Simulation summary

## orthorhombic MgTeO₄ (Cmmm, No. 65), compare: structure
DFT-PBEsol results
PBEsol equilibrium volume: 11.22 Å³/atom
PBEsol formation energy: -1.646 eV/atom

## Tl2Hg3SeS3 (Cc)
DFT-r2SCAN results
optical dielectric constant: 8.78